Simulation summary

| Crystal | System | Method | Remark | Q_Bader of Ti (final state, incl. core-hole charge) [e] |
|---|---|---|---|---|
| hydroxylated anatase TiO2(001), with 4.7 terminal OH per nm² | surface Ti atom (bonded to 6 O; 1.5 Å below the adsorbate-free surface's top heavy atom; one of 2 alike) beside intact adsorbed HfBr4, coverage 0.78 per nm² | r2SCAN on r2SCAN+rVV10 geometries | the real surface's full reconstruction is left out; less sure, as electrons probably drifted into a level that the hole pulls down | 2.13 |